Computed values

PBEsol run on Rb4K8SbAsBi2 (space group Imm2, orthorhombic) finished: ΔH_mix relative to Rb2K4SbBi (P-6m2) and Rb2K4AsBi (P-6m2) = -0.295 meV/atom